## triclinic MnAu2Ag6 in P-1, +2% uniaxial strain along [100]
HISS results
net moment: 0.52 μB per atom

## monoclinic Co5Pd2 in C2/m
r2SCAN results
net moment: 1.43 μB per atom

## monoclinic PbCuF4 in C2/m
DD-r²SCANH results
net moment: 0.17 μB per atom

## monoclinic TiVPtS6 in Cm, -2% biaxial strain in the (010) plane
r²SCAN+D3(BJ) results
net moment: 0.11 μB per atom